DFT results

At the LDA level, YNi2Si2 (No. 139) shows a computed band gap of 0.00 eV.
At the HSE06 level, TiIr4Al5 (No. 123) shows a computed band gap of 0.00 eV.
According to evGW0@PBEsol, In2AlN3 (No. 119) (biaxial ε∥ = +0.75%, (001) plane) has a computed band gap of 1.21 eV.
At the r²SCAN level, MgSiSb2 (Pna21) shows a computed band gap of 1.02 eV.
According to PBEsol, Au2SnGeBr6 (R-3) has a computed band gap of 1.11 eV.
According to TM, HfFeIrIn (No. 216) has a computed band gap of 0.00 eV.
According to HSE06, CaLaAgS3 (No. 11) has a computed band gap of 2.13 eV.
In the lab, HfO2 (phase not stated) shows a band gap of 5.5 eV (approximate). At the B1WC level, rutile HfO2 (P42/mnm) shows a computed band gap of 5.38 eV.